We ran DFT-PBE on a neutral gallium vacancy (site 2 of 2) in rhombohedral lutetium gallium oxide Lu₃GaO₆ (R3̄) (pure-element reservoirs, 40-atom supercell) (remark: doubtful: it includes the strain energy of another functional's geometry) and found that its formation energy is 8.6 eV.
When a neutral Li interstitial in SbSI (Pnma) (24-atom cell, from the pure elements) is calculated with PBE+D3(BJ), the formation energy is -0.7 eV.
We ran MACE-MPA-0 (machine-learned potential) on a neutral aluminum antisite on the bismuth site (site 2 of 2) in rhombohedral scandium bismuth aluminum oxide ScBi₂AlO₆ (R3) (pure-element reservoirs, 30-atom supercell) and found that its formation energy is -2.1 eV.
When a neutral Al interstitial in GaAlSbAs (R3m) (28-atom cell, from the pure elements) is calculated with DFT (r2SCAN), the formation energy is 2.6 eV.
When a neutral selenium antisite on the tellurium site in trigonal Pt1 Se1 Te1 (P3m1) (pure-element reservoirs, 27-atom supercell) is calculated with PET-MAD-S 1.6 (machine-learned potential) (remark: doubtful: it includes the strain energy of another functional's geometry), the formation energy is 0.0 eV.
We ran MACE-MPA-0 (machine-learned potential) on a neutral Hg-on-Zn antisite in HgZn2Sn3P6 (P-4m2) (24-atom cell, from the pure elements) and found that its formation energy is 1.0 eV.
We ran DFT-PBE on a neutral Li vacancy (next to 5 Li and 3 Sn) in Li5Sn2 (R-3m) (28-atom cell, Sn-rich) (remark: doubtful) and found that its formation energy is 0.3 eV.
We ran PET-OMAD-S (machine-learned potential) on a neutral germanium antisite on the titanium site in monoclinic Ge1 Si1 Ti1 (C2/c) (pure-element reservoirs, 36-atom supercell) and found that its formation energy is 3.9 eV.
When a neutral sulfur vacancy (site 6 of 7) in trigonal Nb1 S7 Se1 Ta3 (P3m1) (pure-element reservoirs, 36-atom supercell) is calculated with DFT (LDA) (remark: doubtful: it includes the strain energy of another functional's geometry), the formation energy is 3.1 eV.
When a neutral oxygen vacancy (next to 2 Ta) in tetragonal potassium tantalum niobium oxide K₂TaNbO₆ (P4/mmm) (pure-element reservoirs, 30-atom supercell) is calculated with DFT-PBEsol, the formation energy is 5.8 eV.
We ran DFT-PBEsol on a neutral In interstitial in Cu2InGaTe4 (I-4) (32-atom cell, from the pure elements) and found that its formation energy is 1.6 eV.
When a neutral arsenic vacancy in trigonal As1 Ga2 P1 (P3m1) (pure-element reservoirs, 36-atom supercell) is calculated with DFT-PBE (remark: doubtful: it includes the strain energy of another functional's geometry), the formation energy is 2.2 eV.